First-principles data

Formula  Space group  Method  Cohesive energy by AFQMC [eV per atom]  Share of the cohesive energy that comes from correlation [%]
orthorhombic PbAl2O4 (lead aluminate)  Ama2, orthorhombic  AFQMC on cohesion (with the RPA's size correction)  5.80  33
tetragonal ordered MgSe0.2S0.8  I4/mmm, tetragonal  AFQMC on cohesion (with the RPA's size correction)  3.93  32
scheelite-type strontium molybdate  I4_1/a, tetragonal  AFQMC on cohesion (with the RPA's size correction)  5.873  49
cubic ordered Ba0.75Sr0.25O  Pm-3m, cubic  AFQMC on cohesion (with the RPA's size correction)  5.117  40